DFT results

| Crystal | Symmetry | Method | Formation energy per atom [eV per atom] |
|---|---|---|---|
| triclinic VLi₁₇CsSb₅S₂₄ | P1 | r2SCAN+rVV10 | -1.01 |
| monoclinic BeSi₄O₉ | C2 | HSEsol | -2.96 |